First-principles data

trigonal Te (P3121, #152) was studied in GGA-PBEsol (remark: doubtful: the k-mesh, or the interpolation on it, may be too coarse), where its lattice parameter a equals 4.387 angstrom and its lattice parameter c equals 5.911 angstrom. As measured, it has a = 4.457, c = 5.926 Å (α (γSe type), 298 K).

Within GGA-PBEsol, Ga substituting for Zn (site 2 of 2) in CdZn3S2Te2 (Cmm2) (under -2% of biaxial strain in the (010) plane ({100} on the underlying tetragonal axes), 16.7% Ga) is found to have a lattice parameter a of 8.053 angstrom, a b of 8.554 angstrom, a lattice parameter c of 5.683 angstrom, an average bond length at the dopant site (4 nearest neighbors) of 2.531 angstrom and an atomic volume change ΔΩ/Ω_0 of 1.247 %.

Ga4Te2SeS (P3m1, #156) was studied in PBE+D3(BJ), where its lattice parameter a equals 3.901 angstrom and its lattice parameter c equals 16.24 angstrom.

The B_Ge defect (site 3 of 5) in SiGe5N8 (Pm, #6) (substituted fraction x = 1/10) was studied in GGA-PBEsol, where its lattice parameter a equals 7.903 angstrom, its b equals 3.008 angstrom, its lattice parameter c equals 7.879 angstrom, its average bond length at the dopant site (4 nearest neighbors) equals 1.605 angstrom and its atomic volume change ΔΩ/Ω_0 equals -3.817 %.